Computed values

compound; space group; functional; calculated bandgap energy [eV]
Rb2LiTiBr6; C2/m; r²SCAN+U+rVV10; 1.5
CsK2PuCl5; Immm, no. 71; r²SCAN+rVV10; 0.0
Y2Cu3ZnGa4; P-4m2, no. 115; r²SCAN; 0.0
C18H24MgN2O10; P-1; HSE06; 4.2